DFT results

Compound; System; Functional; Remark; Fermi-referenced Mo 3d5/2 XPS binding energy calibrated to a single measured peak [eV]; Mo 3d5/2 binding energy shift relative to the substrate peak [eV]
clean Mo(110) surface; "surface Mo atom (bonded to 10 Mo, and to 2 C and N of the adsorbate; level with the adsorbate-free surface's top heavy atom) beside intact adsorbed imidazole, coverage 0.89 per nm²"; PBEsol ΔSCF on r2SCAN+rVV10 geometries; its lab check passed, but had no case like this; 227.65; -0.24